Computed values

Crystal	Space group	Theory	Optical permittivity ε_opt	Wavenumber of the lowest optical phonon at the Γ point [1/cm]	Maximum phonon frequency ω_max at Γ (with NAC) [1/cm]
NaScF4	P4/nbm	PBEsol	2.37	-57	608
SrMg2As2 (strontium magnesium arsenide)	P-3m1	HSE06	7.49	108	301